Computed values

compound, case, functional, remark, mean ICOHP for Cl-Ge pairs where the added Cl binds to 1 Ge [eV], "ICOBI bond index of the Cl–Ge bonds, averaged over added Cl with Ge coordination number 1"
"HCl/Ge(100) at a coverage of 1.6 HCl per nm², starting from the clean p(2×2) buckled-dimer surface", 1.28 nm² cell, r2SCAN+rVV10, from a provisional projection, -6.11, 0.86